Simulation summary

hexagonal ordered Ti0.5Zr0.5B2 in P6/mmm by DFT-HSE06 (remark: doubtful: it includes the strain energy of another functional's geometry) -> formation energy from the elements -1.1 eV atom⁻¹
tetragonal As4 Be1 Ge2 Zn1 in I-4, [100], [001] shear strain component = +6.75% by DD-RSH-CAM -> theoretical band-gap energy 0.8 eV